First-principles data

According to MACE-MPA-0 (machine-learned potential), HfO (Fm-3m) has a volume of 11.6 Å³ per atom.
According to GGA-PBEsol, Ge5Si (P-3m1) ((0001)-plane biaxial strain: -1%) has a lowest optical phonon at the zone centre (negative if imaginary) of 39.24 cm⁻¹.